triclinic Ti8GeSi7 (space group P-1), compare: mixture by LDA against the same mixture relaxed again -> ΔE_LDA vs. competing-phase mixture 4 meV/atom
tetragonal Hf4NbN5 (space group I4/m), compare: mixture by LDA against the same mixture relaxed again -> ΔE_LDA vs. competing-phase mixture 26 meV/atom
orthorhombic TaV2C (space group Cmcm), compare: mixture by LDA against the same mixture relaxed again -> ΔE_LDA vs. competing-phase mixture 26 meV/atom
tetragonal Hf5BN4 (space group I4/m), compare: mixture by LDA against the same mixture relaxed again -> ΔE_LDA vs. competing-phase mixture 6 meV/atom
LuAlO3 perovskite, compare: mixture by LDA against the same mixture relaxed again -> ΔE_LDA vs. competing-phase mixture -21 meV/atom
Pd7InSi2 (space group I4/mmm), compare: mixture by LDA against the same mixture relaxed again -> ΔE_LDA vs. competing-phase mixture 8 meV/atom
triclinic Mg13Pt2 (space group P-1), compare: mixture by LDA against the same mixture relaxed again -> ΔE_LDA vs. competing-phase mixture 39 meV/atom
Heusler ScAu2In, compare: mixture by LDA against the same mixture relaxed again -> ΔE_LDA vs. competing-phase mixture 7 meV/atom
monoclinic HfNb5C4 (space group C2/m), compare: mixture by LDA against the same mixture relaxed again -> ΔE_LDA vs. competing-phase mixture 59 meV/atom
orthorhombic Mg3PdCu (space group Cmcm), compare: mixture by LDA against the same mixture relaxed again -> ΔE_LDA vs. competing-phase mixture 49 meV/atom
hexagonal Zr2Ti2GaC3 (space group P63/mmc), compare: mixture by LDA against the same mixture relaxed again -> ΔE_LDA vs. competing-phase mixture 46 meV/atom
cubic Pd3Se4 (space group Fd-3m), compare: mixture by LDA against the same mixture relaxed again -> ΔE_LDA vs. competing-phase mixture 21 meV/atom
orthorhombic CaSc2O4 (space group Pnma), compare: mixture by LDA against the same mixture relaxed again -> ΔE_LDA vs. competing-phase mixture -21 meV/atom
Ba(BF4)F (space group Pmn21), compare: mixture by LDA against the same mixture relaxed again -> ΔE_LDA vs. competing-phase mixture -5 meV/atom
triclinic Cu3Nb2O8 (space group P-1), compare: mixture by LDA against the same mixture relaxed again -> ΔE_LDA vs. competing-phase mixture 76 meV/atom
monoclinic SbTeSe4 (space group P2/m), compare: mixture by LDA against the same mixture relaxed again -> ΔE_LDA vs. competing-phase mixture 31 meV/atom